Computed values

DFT-PBE run on SrIr2Si2 (space group I4/mmm), (001) surface finished: surface energy = 1.1 J/m²
r2SCAN+rVV10 run on CsPd2Sb2 (space group I4/mmm), (001) surface, another cut finished: surface energy = 0.5 J/m²
DFT-r2SCAN run on Mg3ZnO4 (space group Pm-3m), (100) surface finished: surface energy = 1.0 J/m²
r2SCAN+rVV10 run on Ba₂ZnN₂(110) surface (space group I4/mmm) finished: surface energy = 0.6 J/m²
DFT-r2SCAN run on CuZnS₂(0001) surface (space group P3̄m1) finished: surface energy = 0.2 J/m²
r2SCAN+rVV10 run on PbSe3 (space group I4/mcm), (103) surface finished: surface energy = 0.2 J/m²
DFT-r2SCAN run on Cu₂ThN₂(101̄2) surface (space group P3̄m1) finished: surface energy = 0.5 J/m²
DFT-r2SCAN run on CsTaNbS4 (space group Pmm2), (010) surface, another cut finished: surface energy = 0.6 J/m²
DFT-PBE run on Li2BaLaGe3 (space group Cmcm), (111) surface finished: surface energy = 0.8 J/m²
DFT-PBE run on C15 Laves phase BaPd₂(111) surface (space group Fd3̄m) finished: surface energy = 0.7 J/m²
DFT-PBE run on BaSrAgGe₂(010) surface (space group Cmcm) finished: surface energy = 0.2 J/m²
DFT-PBE run on BaAgAs(101̄1) surface (space group P6₃/mmc) finished: surface energy = 0.6 J/m²
DFT-PBE run on Ca₂Sb(110) surface (space group I4/mmm) finished: surface energy = 0.6 J/m²
r2SCAN+rVV10 run on bismuth telluride chloride(101̄0) surface (space group P6₃mc) finished: surface energy = 0.5 J/m²
r2SCAN+rVV10 run on Sr₂Ti₂As₂H₃(103) surface (space group I4/mmm) finished: surface energy = 1.2 J/m²
DFT-PBE run on La3InB (space group Pm-3m), (100) surface finished: surface energy = 0.7 J/m²
r2SCAN+rVV10 run on BiRhS(100) surface (space group P2₁3) finished: surface energy = 1.1 J/m²
DFT-r2SCAN run on LaTcSi (space group P4/nmm), (001) surface finished: surface energy = 0.4 J/m²
DFT-PBE run on BaPb3 (space group Pm-3m), (221) surface finished: surface energy = 0.4 J/m²
DFT-PBE run on Li₂Ba₂Ge₃(010) surface (space group Cmcm) finished: surface energy = 0.5 J/m²
DFT-r2SCAN run on SrIrBe2 (space group R-3m), (0001) surface finished: surface energy = 0.9 J/m²
r2SCAN+rVV10 run on Rb₂ThB₆O₁₂(0001) surface (space group R3̄) finished: surface energy = 0.2 J/m²
r2SCAN+rVV10 run on dihafnium selenide(0001) surface (space group P3̄m1) finished: surface energy = 1.3 J/m²
DFT-r2SCAN run on LaPd2Ga (space group Pnma), (201) surface finished: surface energy = 1.1 J/m²
r2SCAN+rVV10 run on Sc₃PbH(111) surface (space group Pm3̄m) finished: surface energy = 1.1 J/m²
r2SCAN+rVV10 run on AgAlSeS (space group P3m1), (11-20) surface finished: surface energy = 0.6 J/m²
DFT-r2SCAN run on CrGa₄(211) surface (space group Im3̄m), non-spin-polarized finished: surface energy = 1.7 J/m²
DFT-r2SCAN run on TiMoN2 (space group P63/mmc), (10-13) surface finished: surface energy = 1.3 J/m²
r2SCAN+rVV10 run on Zn2HfS4 (space group P-3m1), (01-11) surface finished: surface energy = 0.5 J/m²
DFT-PBE run on LiHfGe(110) surface (space group P4/nmm) finished: surface energy = 1.1 J/m²
r2SCAN+rVV10 run on KPd3H (space group Pm-3m), (100) surface finished: surface energy = 0.9 J/m²
DFT-r2SCAN run on BaPaIr2 (space group Pmmn), (001) surface finished: surface energy = 0.2 J/m²